Simulation summary

single Cu adatom on a free-standing pristine 1T-ZrS₂ monolayer was studied in RPBE on r2SCAN+rVV10 geometries (remark: the same calculation in r2SCAN+rVV10 missed its lab check; may not be converged), where its ETS − E_free atom for penetration through the sheet equals 0.05 eV. one Br atom on free-standing monolayer h-BN with a divacancy was studied in RPBE-D3(0) on r2SCAN+rVV10 geometries (remark: r2SCAN+rVV10 missed the one such barrier measured; bonds of the sheet break open; partly strain, at r2SCAN+rVV10's lattice constant), where its TS energy for crossing the sheet (free-atom reference) equals -2.10 eV, its energy relative to ½ Br2 (at the transition state for passing through) equals -0.98 eV and its energy relative to an adatom on the pristine sheet (at the transition state for passing through) equals -1.62 eV. one W atom on free-standing monolayer 1H-MoS2 with three empty S columns about one ring was studied in RPBE on r2SCAN+rVV10 geometries (remark: the same calculation in r2SCAN+rVV10 missed its lab check; may not be converged), where its ETS − E_free atom for penetration through the sheet equals -4.11 eV and its transition-state energy of through-layer migration, adatom on the pristine layer as reference equals -2.80 eV. Within HSE06+rVV10 on r2SCAN+rVV10 geometries, single Li atom on free-standing ML 1T-PtSe₂ with a top-bottom Se vacancy pair at the shortest possible separation (remark: the same calculation in r2SCAN+rVV10 missed its lab check; may not be converged) is found to have an ETS − E_free atom for penetration through the sheet of -2.17 eV and a transition-state energy of through-layer migration, adatom on the pristine layer as reference of -0.17 eV.